Simulation summary

With rev-vdW-DF2, we obtain for the reaction Ir(MeCp)(chd)* → Ir(chd)* + (MeCp)* on Ir(111) precovered with 5.6 CO per nm² (1.61 nm² cell, chd: 1,3-cyclohexadiene) (remark: this method missed its lab check on clean surfaces' barriers; the clean surface's value is doubtful; DFT didn't follow the whole path; it binds differently on the clean surface; the clean surface's cell may differ in width) a coverage-induced shift of the transition-state energy from its clean-surface value, both relative to the gas phase of 0.72 eV. With DD-RSH-CAM, we obtain for the point defect Li_Hf in CdI2-type HfS2 a shortest Li–S bond length, q = +2 of 2.26 Å, a displacement of Li from the lattice site in charge state +2 of 0.58 Å, a shortest Li–S bond length, q = +1 of 2.29 Å, a displacement of Li from the lattice site in charge state +1 of 0.56 Å, a shortest Li–S bond length, q = -1 of 2.36 Å and a displacement of Li from the lattice site in charge state -1 of 0.47 Å.